amorphous InGaZnO4 of low density (5.24 g/cm³), O atom (neighbours Ga at 1.86 Å (which has 4 O), Ga at 1.87 Å (3 O), Ga at 2.04 Å (4 O); 2.04 Å from the defect) at an O vacancy holding one H (charge 0; as H on metal; the missing O was bonded to 2 Ga and 1 Zn; nearest metals Ga at 1.7 Å, Zn at 2.0 Å, Ga at 2.3 Å, Zn at 3.0 Å and Zn at 3.4 Å)
functional: r2SCAN meta-GGA
remark: a learned potential made the glass; it may ionize in a larger cell; this form is never the stable one in HSE06
s-orbital spin population in the atom's PAW sphere: 0.006 electrons
p-orbital spin population in the atom's PAW sphere: 0.063 electrons